{"formula": "FeB-type titanium monosilicide(001) surface", "case": "5.0 Å film", "xc": "PET-OMAD-S (machine-learned potential)", "γ_surf [J m-2]": 2.44}
{"formula": "YCBr", "sg": "C2/m", "case": "sheet, 1 layer", "xc": "SevenNet-l3i5 (machine-learned potential)", "remark": "doubtful: it includes the strain energy of another functional's geometry", "E_form [eV per atom]": -1.18}
{"formula": "ordered NiP0.5As0.5(010) surface", "sg": "No. 12", "case": "8.7 Å film", "xc": "r²SCAN", "remark": "doubtful: it includes the strain energy of another functional's geometry", "γ_surf [J m-2]": 1.04}
{"formula": "MgZnCdO3", "sg": "No. 8", "xc": "r²SCAN", "remark": "doubtful: it includes the strain energy of another functional's geometry", "energy of mixing ΔE_mix (reference states: MgZn2O3 and MgCd2O3, both in space group Cm) [meV atom⁻¹]": 7.194}
{"formula": "Zn6S4SeTe", "sg": "No. 156", "case": "neutral vacant sulfur site (VS) (site 1 of 4), 36-atom cell, from the pure elements", "xc": "PET-OMAD-S (machine-learned potential)", "defect formation energy [eV]": 3.88}
{"formula": "Na7Al3O8", "sg": "No. 2", "case": "neutral vacant aluminum site (VAl) (site 1 of 3), 36-atom cell", "xc": "r²SCAN", "net spin magnetisation per cell [μ_B]": 3, "largest local magnetic moment (spin contribution) [μ_B]": 0.846}
{"formula": "YSc3AlInN6", "sg": "No. 25", "xc": "PET-OMat-S (machine-learned potential)", "frequency of the highest optical mode at Γ in the computed cell [cm⁻¹]": 663.5}
{"formula": "RhPtO4(010) surface", "sg": "No. 65", "case": "6.4 Å film", "xc": "PBEsol", "work function Φ [eV]": 6.62}
{"formula": "VSn2S2Se4", "sg": "No. 12", "case": "2D form, 2 layers", "xc": "PBEsol", "remark": "doubtful: the cells may differ in a second way, such as a distortion that only some of them made, so their differences needn't come from the stated change", "magnetization M [μ_B/atom]": 0.10}
{"formula": "ordered TaSi0.5Ge0.5", "sg": "No. 44", "case": "silicon-site bismuth (BiSi), 1 in 8", "xc": "r²SCAN", "electronic density of states near the Fermi level (within about 0.4 eV) [states/eV per atom]": 0.398}
{"formula": "C54 TiGe2", "sg": "Fddd", "case": "(001) surface, 4.4 Å film", "xc": "PBEsol", "mean nearest-neighbour (NN) spacing [Å]": 2.582, "geometric slab thickness excluding atomic radii [Å]": 2.360, "shortest interatomic contact [Å]": 2.580}
{"formula": "eta-TiNi3", "sg": "P63/mmc", "xc": "PBEsol", "cell parameter a [Å]": 5.030, "c-axis lattice parameter [Å]": 8.209, "theoretical density [g/cm³]": 8.270, "mean nearest-neighbour (NN) spacing [Å]": 2.480, "shortest interatomic contact [Å]": 2.436, "experiment": "a = 5.093, c = 8.276 Å (η, D0_24)"}
{"formula": "Cd2GaTaP4", "sg": "No. 25", "case": "neutral tantalum antisite on the gallium site (TaGa), 32-atom cell", "xc": "r2SCAN+D3(BJ)", "largest local magnetic moment (spin contribution) [μ_B]": 0.242}
{"formula": "TlAlPAs", "sg": "No. 6", "xc": "PET-OMat-S (machine-learned potential)", "atomic volume [Å³ per atom]": 25.7}
{"formula": "fcc Ca", "sg": "Fm-3m", "case": "(110) surface, 9.8 Å film", "xc": "PBEsol", "remark": "doubtful: it includes the strain energy of another functional's geometry", "γ_surf [J m-2]": 0.58}
{"formula": "CuCrF4(100) surface", "sg": "No. 65", "case": "6.8 Å film", "xc": "PBEsol", "magnetization M [μ_B/atom]": 0.50}
{"formula": "wolfram (W)", "case": "(001)-cut slab, about 14 Å thick", "xc": "r²SCAN", "work function Φ [eV]": 4.09}
{"formula": "BiSb5Te9", "sg": "No. 8", "case": "2D form, 2 layers", "xc": "HSEsol", "IP [eV]": 5.17}
{"formula": "CoNiCu", "sg": "No. 156", "xc": "MACE-MPA-0 (machine-learned potential)", "incompressibility [GPa]": 172}
{"formula": "ordered Ba1.5Sr0.5Bi(100) surface", "sg": "No. 71", "case": "10.6 Å film", "xc": "PBE", "IP [eV]": 2.42}
{"formula": "Li2CuP", "sg": "No. 194", "case": "lithium-site magnesium (MgLi), 1 in 16", "xc": "PET-OMAD-S (machine-learned potential)", "substitution energy [eV]": 0.51}
{"formula": "WMo3Se2Te6", "sg": "Pm", "xc": "PBE+D3(BJ)", "E_form [eV per atom]": -0.28}
{"formula": "Sc2AlN3(10-10) surface", "sg": "No. 164", "case": "8.1 Å film", "xc": "LDA", "electron affinity χ [eV]": 3.32}
{"formula": "CoCu", "sg": "No. 187", "xc": "PET-OMat-S (machine-learned potential)", "minimum optical phonon frequency ω_min at the Γ point (imaginary modes negative) [cm⁻¹]": 110.8}
{"formula": "CuGaIBr3", "sg": "Cm", "xc": "PET-OMAD-S (machine-learned potential)", "remark": "doubtful: it includes the strain energy of another functional's geometry", "energy of mixing ΔE_mix (reference states: CuGaBr4 and CuGaI4, both in space group C2/m) [meV atom⁻¹]": 9.240}
{"formula": "YCoO3", "sg": "R-3c", "xc": "PBE", "Voigt–Reuss–Hill shear modulus [GPa]": 87.30, "modulus of elasticity (Hill average) [GPa]": 228.4, "elastic constant C11 [GPa]": 329.8, "elastic constant C12 [GPa]": 176.1, "elastic constant C13 [GPa]": 131.3, "elastic constant C33 [GPa]": 268.9}
{"formula": "ZrV2W3Si3", "sg": "No. 38", "xc": "LAK", "electronic density of states near the Fermi level (within about 0.4 eV) [states/eV per atom]": 0.514}
{"formula": "Al2PAs", "sg": "Cm", "xc": "r²SCAN", "theoretical density [g/cm³]": 3.067, "mean nearest-neighbour (NN) spacing [Å]": 2.391, "cell parameter a [Å]": 20.48, "cell parameter along the b axis [Å]": 3.941, "c-axis lattice parameter [Å]": 6.825, "conventional-cell β [°]": 109.5}
{"formula": "SnSb2Te4", "case": "2D form", "xc": "HSE06@PBE", "electron affinity χ [eV]": 4.17}
{"formula": "SnSi2O6", "sg": "No. 5", "xc": "HSE03", "calculated E_g [eV]": 4.92}
{"formula": "Sc2InAl2N5", "sg": "No. 160", "case": "aluminum-site zinc (ZnAl) (site 2 of 2), 1 in 8", "xc": "LDA", "cell parameter a [Å]": 3.070, "c-axis lattice parameter [Å]": 37.20, "average of the 6 shortest interatomic distances from the doping site [Å]": 2.165, "atomic volume change ΔΩ/Ω_0 [%]": 0.664}
{"formula": "CuPt-ordered In0.5Ga0.5P", "sg": "No. 160", "xc": "HSE06@PBE", "calculated E_g [eV]": 1.45, "experiment": "band gap 1.8 eV (spontaneously ordered sample, approximate value)"}